Computed values

formula	space group	case	method	result
CaY4Rh5	P4/mmm	(110) surface, 9.6 Å film	PET-OMat-S (machine-learned potential)	surface formation energy 1.16 J/m^2
monoclinic ordered Mg<sub>0.25</sub>Cd<sub>0.75</sub>Te	Cm	-	HSE06 hybrid DFT	shortest nearest-neighbor distance 2.804 Å
RuSn8	P-62m	-	MACE-MPA-0 (machine-learned potential)	E<sub>f</sub> -0.02 eV atom⁻¹
Y2Pd3RhGe4	C222	In substituting for Pd (4-fold site), 1 in 9	r2SCAN+rVV10	D(E) averaged from about 0.4 eV below to about 0.4 eV above E<sub>F</sub> 0.476 states/eV per atom